Crystal & Space group & Theory & Result \\
\hline
BaNiRuP2 & I-4m2 & DFT (r2SCAN) & mean ε2 over 800–2500 nm (interband only, no Drude term) 19 \\
Rb₂KTlF₆ & C2/m & DFT (r2SCAN) & principal EFG component Vzz at the Rb site -2.86 ×10²¹ V/m²; Rb quadrupolar asymmetry parameter ηQ 0.60; magnitude of e²qQ/h at the Rb site 9.22 MHz; highest Rb NQR frequency 4.88 MHz; principal EFG component Vzz at the K site -1.13 ×10²¹ V/m²; K quadrupolar asymmetry parameter ηQ 0.40 \\
DyCl₃ & Cmcm & r2SCAN+rVV10 & conduction-band effective mass along a 0.89 m_0; b-axis electron effective mass 1.1 m_0; effective mass of electrons along the crystallographic c axis 1.6 m_0 \\
Ti₄SiB & P4/mcc & DFT (r2SCAN) & colour parameter L* 76; a* value -2; b* 1; CIE 1976 a,b chroma 2 \\